formula	system	theory	remark	IIR per cell (in-plane, x + y) [km/mol]
hydroxylated α-cristobalite SiO2(101) (single silanols, 4.9 OH/nm²)	band of the symmetric C-H stretch of CH2 bonded to two C (mixed with the C-H stretch of CH2 bonded to two C; one mode per cell) at the reacting site after the step O-H* + Ir(MeCp)(chd) → O-Ir(chd)* + MeCpH (chd = 1,3-cyclohexadiene), 1.6 nm² supercell	GGA-PBEsol	not checked against measurements; the product may have lower forms; rough, from few k-points	16